DFT results

Task: estimate the r²SCAN result for rhombohedral Sb in R-3m.
Answer: Drude ħω_p (rms average over x, y and z) 2.358 eV, ħω_p,ab 2.660 eV, Drude plasma energy ħω_p along the c axis 1.592 eV, ⟨ρλ⟩ (orientational average) 88.30 10⁻¹⁶ Ω m², resistivity–mean free path product in the basal plane 71.29 10⁻¹⁶ Ω m² and out-of-plane (c-axis) ρλ product 168.9 10⁻¹⁶ Ω m²

Task: estimate the PBEsol result for D022 TiAl3 in I4/mmm (remark: doubtful).
Answer: Drude ħω_p (rms average over x, y and z) 4.245 eV, ħω_p,ab 4.371 eV, Drude plasma energy ħω_p along the c axis 3.980 eV and out-of-plane (c-axis) ρλ product 15.16 10⁻¹⁶ Ω m²

Q: What does r²SCAN give for rock salt ScSb in Fm-3m?
A: The Drude ħω_p (rms average over x, y and z) is 2.638 eV, the ⟨ρλ⟩ (orientational average) is 49.56 10⁻¹⁶ Ω m², the Voigt-Reuss-Hill Poisson ratio ν_VRH is 0.257, the aggregate compressional wave velocity V_P is 4.798 km/s, the aggregate shear-wave velocity V_S is 2.744 km/s and the Debye characteristic temperature from elastic data is 308.6 K.